SrPtO3 (No. 63) / N12 (remark: doubtful) / directionally averaged hole effective mass (harmonic mean): 2.048 m₀
PbAg2Se2 (No. 164) / DFT (PBEsol) (remark: doubtful: the gap is so narrow that the bands may be inverted) / directionally averaged hole effective mass (harmonic mean): 0.682 m₀
Cd2HfSnO6 (R3) / DFT (PBEsol) (remark: doubtful: two programs disagree under PBEsol) / directionally averaged hole effective mass (harmonic mean): 2.445 m₀
Li3H3ICl2Br3 (Cm) / rSCAN (remark: doubtful) / directionally averaged hole effective mass (harmonic mean): 0.986 m₀
BeAg2TiSe4 (No. 82) / r2SCAN+rVV10 / directionally averaged hole effective mass (harmonic mean): 1.155 m₀
Na2ThAs2 (P-3m1) / r2SCAN+SOC (remark: doubtful) / directionally averaged hole effective mass (harmonic mean): 0.492 m₀
Li2Ba2PAs (P-6m2) / DFT (PBEsol) / directionally averaged hole effective mass (harmonic mean): 0.218 m₀ / VRH shear modulus G: 29.96 GPa / isotropic Young's modulus in the Voigt–Reuss–Hill (VRH) scheme: 72.28 GPa / C11: 85.12 GPa / C12: 18.50 GPa
HfSi2C3 (No. 156) / LAK / directionally averaged hole effective mass (harmonic mean): 2.104 m₀
BaCa3SbTe2Cl (No. 71) / DFT (r2SCAN) / directionally averaged hole effective mass (harmonic mean): 0.359 m₀
NaHSe (No. 166) / DFT (PBEsol) (remark: doubtful) / directionally averaged hole effective mass (harmonic mean): 0.586 m₀
Y2TaNbO8 (No. 5) / DFT (PBEsol) / directionally averaged hole effective mass (harmonic mean): 1.801 m₀ / VRH shear modulus G: 73.85 GPa / isotropic Young's modulus in the Voigt–Reuss–Hill (VRH) scheme: 192.1 GPa / highest zone-center phonon frequency of the computed cell: 804.3 cm⁻¹ / mixing energy relative to YTaO4 and YNbO4 in the C2/c structure: 0.087 meV per atom / Hill-averaged Poisson ratio: 0.300
NaHHfF6 (P1) / DFT (r2SCAN) (remark: doubtful) / directionally averaged hole effective mass (harmonic mean): 5.650 m₀
Mg4VPAs6 (No. 8) / hybrid DFT (HSE06) (remark: doubtful) / directionally averaged hole effective mass (harmonic mean): 0.652 m₀
Cs2KRbAg2P2 (No. 6) / DFT (PBEsol) / directionally averaged hole effective mass (harmonic mean): 1.574 m₀ / VRH shear modulus G: 9.31 GPa / isotropic Young's modulus in the Voigt–Reuss–Hill (VRH) scheme: 24.40 GPa / highest zone-center phonon frequency of the computed cell: 294.0 cm⁻¹ / Hill-averaged Poisson ratio: 0.310 / longitudinal wave velocity of the polycrystalline aggregate: 2.751 km/s
NaTaF6 (No. 225) / MS-B86bl (remark: doubtful) / directionally averaged hole effective mass (harmonic mean): 6.848 m₀
Li6AsBi (No. 187) / TASK / directionally averaged hole effective mass (harmonic mean): 0.382 m₀
Na2BaS2 (No. 164) / DFT (PBEsol) / directionally averaged hole effective mass (harmonic mean): 0.920 m₀ / VRH shear modulus G: 21.45 GPa / isotropic Young's modulus in the Voigt–Reuss–Hill (VRH) scheme: 53.92 GPa / C11: 64.70 GPa / C12: 22.33 GPa
Ba2BN2H (No. 166) / DFT (PBEsol) / directionally averaged hole effective mass (harmonic mean): 1.095 m₀ / VRH shear modulus G: 9.82 GPa / isotropic Young's modulus in the Voigt–Reuss–Hill (VRH) scheme: 26.79 GPa / C11: 64.96 GPa / C12: 35.83 GPa
Ag2SiSTe2 (Cmc21) / SCAN+rVV10 / directionally averaged hole effective mass (harmonic mean): 0.672 m₀
In5Cl2Br3 (C2/m) / DFT (r2SCAN) (remark: doubtful) / directionally averaged hole effective mass (harmonic mean): 0.303 m₀
CsKNaAu3Bi2 (No. 160) / AM05 / directionally averaged hole effective mass (harmonic mean): 0.169 m₀ / mixing energy relative to CsNa2Au3Bi2 and CsK2Au3Bi2 in the R-3m structure: 9.395 meV per atom
Li2CuAs (No. 216) / DFT (r2SCAN) / directionally averaged hole effective mass (harmonic mean): 0.181 m₀
Be2ZnCdS4 (Pm) / DFT (PBEsol) (remark: doubtful) / directionally averaged hole effective mass (harmonic mean): 0.825 m₀
ordered PbS0.8Te0.2 (No. 156) / DFT (PBEsol) / directionally averaged hole effective mass (harmonic mean): 0.640 m₀ / C11: 40.74 GPa / C12: 43.72 GPa / C13: 25.78 GPa / C33: 36.62 GPa
AgLi4NBr2 (No. 166) / r2SCAN+D4 / directionally averaged hole effective mass (harmonic mean): 0.990 m₀
LiZnP (P4/nmm) / DFT (LDA) / directionally averaged hole effective mass (harmonic mean): 0.318 m₀
SrInAlTe2Se2 (No. 30) / DFT (r2SCAN) / directionally averaged hole effective mass (harmonic mean): 0.799 m₀ / highest zone-center phonon frequency of the computed cell: 360.9 cm⁻¹ / mixing energy relative to SrInAlTe4 and SrInAlSe4 in the P4/nbm structure: 19.72 meV per atom
CsGeO6I (No. 149) / DFT (r2SCAN) (remark: doubtful) / directionally averaged hole effective mass (harmonic mean): 2.867 m₀
Ba2MgSeO6 (Fm-3m) / hybrid DFT (HSE06) (remark: doubtful) / directionally averaged hole effective mass (harmonic mean): 1.429 m₀
RbLiPdF6 (No. 149) / DFT (r2SCAN) (remark: doubtful) / directionally averaged hole effective mass (harmonic mean): 6.797 m₀
LiCaN (No. 131) / DFT (PBEsol) / directionally averaged hole effective mass (harmonic mean): 0.590 m₀ / VRH shear modulus G: 40.05 GPa / isotropic Young's modulus in the Voigt–Reuss–Hill (VRH) scheme: 100.8 GPa / C11: 151.9 GPa / C12: 30.04 GPa
Ga3AlSb3As (No. 8) / AM05 (remark: doubtful: the gap is so narrow that the bands may be inverted) / directionally averaged hole effective mass (harmonic mean): 0.062 m₀